crystal & space group & functional & result \\
\hline
K2MgF4 & I4/mmm & HSE06 & magnetic moment 0.0 μB per atom \\
LiRhSi2O6 & C2/c & r2SCAN & volume 10 Å³ per atom \\
Rh2MoO6 & P2, no. 3 & r2SCAN & formation energy -1.4 eV per atom \\
PaAsTe & I4/mmm, no. 139 & r²SCAN+rVV10 & formation energy -1.1 eV per atom \\